Simulation summary

## a Si dangling bond (backed by three O) with As in place of the Si near the interface of SiO2 on Si0.5Ge0.5(001) strained to Si, 3.2 Å into the amorphous SiO2 from interface 2
HISS results
remark: one site in one model; shallow levels aren't counted
q (E_VBM ≤ E_F ≤ E_CBM, Si0.5Ge0.5): 0.00 e